DFT results

free pair of neutral helium and krypton atoms, lowest-energy electronic solution found, vs. two non-interacting atoms by scalar-relativistic CCSD(T) (remark: the same calculation in r2SCAN missed its lab check on noble gases' repulsion below 80 eV) → potential energy of interaction with the atoms 0.07 Å apart 8677.5 eV, potential energy of interaction with the atoms 0.1 Å apart 5087.1 eV, potential energy of interaction with the atoms 0.125 Å apart 3542.1 eV, potential energy of interaction with the atoms 0.15 Å apart 2573.0 eV, potential energy of interaction with the atoms 0.2 Å apart 1476.6 eV, potential energy of interaction with the atoms 0.25 Å apart 927.5 eV
HCOOH on amorphous Al2O3 with fluorine at 7.2 per nm², not dissociated, surface concentration 0.90E14 cm-2 by RPBE-D3//r²SCAN+rVV10 (remark: not checked against measurements; one small patch, and a learned potential made the glass; the surface is metastable, as it has a lower form) → Ead (negative values indicate attraction to the surface) -1.42 eV
aqueous half-reaction [SeO2(OH)2] + 2 H⁺ + 2 e⁻ ⇌ [SeO(OH)2] + H2O by DLPNO-CCSD(T)/CBS//B3LYP-D4 plus ωB97M-V/SMD solvation with no outer waters (remark: the same calculation in ωB97M-V/SMD missed its lab check; the method's mean absolute error on like measurements is 0.29 V) → E°_red (vs. SHE) 1.31 V
gaseous SnF by PBE0-D3(BJ) (remark: spin-orbit coupling is treated only roughly) → R(Sn-F), central atom-ligand 1.949 Å, q_IAO of the central Sn 0.61 e, atoms-in-molecules (AIM) charge of the central Sn atom 0.75 e